Crystal, Theory, Length of the breaking Ru-P bond in the transition state [angstrom], "abs(ν_imag) at the TS, rigid slab [cm^-1]", net Bader charge of the adsorbate at the transition state [e], ZPE difference between transition state and initial state [eV]
Ru(PF2)2(PF3)2* → Ru(PF2)2(PF3)* + PF3* on Ru(0001), rev-vdW-DF2, 2.90, 94, -0.44, -0.03
surface step RuH2(PF3)3(ads) → RuH2(PF3)2(ads) + PF3(ads) on CsCl-structured RuSi(110) with mixed Ru/Si termination, rev-vdW-DF2, 2.44, 40, -0.60, -0.06